DFT results

compound	symmetry	case	theory	remark	result
additional S atom in a-Ta4N5	-	in one cell, at the most stable site, with nearby atoms Ta 2.45, Ta 2.47, Ta 2.53, Ta 2.54, Ta 2.62, N 2.77 Å away, without zero-point energy	RPBE on rescaled r²SCAN geometries	not checked against measurements; a most stable site has a host atom moved to another place, and a lower one may have been missed; a learned potential made the glass	incorporation energy per atom at the most stable site (triplet S2 gas reference) -1.83 eV
Ge4Se3S	P-1	interstitial W, an ordered alloy	DD-RSH-CAM	a lower state may be missing; spin-orbit coupling matters here, and is left out; less sure for a partly filled d or f shell; a charge may not be stable; this method missed its lab check	(0/+1) thermodynamic transition level above the valence band edge 0.68 eV; (0/+1) thermodynamic transition level below the conduction band edge 0.73 eV; (-3/-2) thermodynamic transition level above the valence band edge 1.41 eV; (-3/-2) thermodynamic transition level below the conduction band edge 0.00 eV
hydrogen-terminated silicon (100)-(2×1) with one hydrogen atom at each end of every dimer	-	band of the antisymmetric C-H stretch of CH3 bonded to C (4 modes per cell) at the reacting site after the step Si-H* + Hf(MeCp)2Me(OMe) → Si-Hf(MeCp)2(OMe)* + CH4, 1.2 nm² cell	GGA-PBEsol	the product may have lower forms	harmonic freq. (intensity-weighted avg.) 3022 1/cm
amorphous HfO2 on amorphous In2O3	-	O vacancy with 2 La in place of 2 Hf beside it (charge 0; 1.6 Å into the amorphous HfO2 from the interface; nearest its centre are La at 1.7 Å, La at 1.7 Å and O at 2.0 Å) in a stack	PBEsol on HSE06 geometries	atoms' shifts narrowly missed their lab check; one small model of the interface; includes a wider rearrangement of the stack	defect-induced initial-state Hf 4f core-level shift for one atom 3.1 Å from the defect center -0.32 eV; defect-induced initial-state In 3d core-level shift for one atom 3.3 Å from the defect center 0.29 eV; mean defect-induced chemical shift of the oxygen 1s binding energy (initial state, 2 atoms at 3.4 Å from the defect centre) -0.01 eV; defect-induced initial-state O 1s core-level shift for one atom 3.6 Å from the defect center 0.05 eV; defect-induced initial-state O 1s core-level shift for one atom 3.7 Å from the defect center 0.18 eV; defect-induced O 1s BE shift without final-state effects (one atom 3.8 Å from the defect center, lower signed value of the 2 site types there) -0.27 eV
fluorine-passivated β-Ga2O3(010) with 11.6 fluorine atoms per nm²	-	reaction Ga* + 3 F* + 2 THF(g) → Ga vacancy + GaF3(THF)2(g) at a top Ga atom (originally bonded to 3 F and 2 O), 1.37 nm² cell	r²SCAN+rVV10	not checked against measurements; the surface is metastable, as it has a lower form	energy change of the overall reaction per etched atom 2.57 eV
the reaction ScI3* + Si* → ScI2* + SiI* on Sc/Si-terminated ScSi(010) (axes c < a < b)	-	-	harmonic transition-state theory on rev-vdW-DF2	this method missed its lab check on barriers; no saddle, and the path may rise further	log₁₀(k_1/s⁻¹), forward step, per site with θ = 1 for each adsorbed reactant, T = 200 °C -5.8; log₁₀(k_1/s⁻¹), forward step, per site with θ = 1 for each adsorbed reactant, T = 300 °C -2.6; log₁₀(k_1/s⁻¹), forward step, per site with θ = 1 for each adsorbed reactant, T = 400 °C -0.4; log10 of the reverse reaction rate per site in s⁻¹ at unit coverages and 300 °C 9.8
ferroelectric orthorhombic hafnium(IV) oxide	-	N-for-O substitution neighboring a F-for-O substitution (NO–FO), charge -1, spin 1/2, on the O site with 3 Hf at a mean 2.10 Å and the O site with 4 Hf at a mean 2.18 Å, about C1 symmetry, nucleus: Hf with 7 O at 2.06 to 2.20 Å, 3.3 Å from the atom with the most spin	DD-PBE0 on HSE06 geometries	hardly checked against measurements for such a metal; this charge is never the stable one; the electron may be partly the host's own; the orbital term is left out, and may be large; the isotropic part lacks core polarization	isotropic hyperfine coupling constant of ¹⁷⁷Hf -9.85 MHz; ¹⁷⁷Hf dipolar HFC A_dip (A∥ = A_iso + 2A_dip) 2.31 MHz
tetragonal copper dialuminide (CuAl2)	I4/mcm	randomly distributed substitutional Ge on Al sites, 2.9 per 100 lattice sites, or 4% of the Al sites	GGA-PBEsol	-	r.m.s. atomic displacement √⟨u²⟩ relative to the lattice sites 0.03 Å; largest eigenvalue of the strain tensor relative to the volume-matched perfect crystal, in any cell, accurate to within 2 points 0.8 %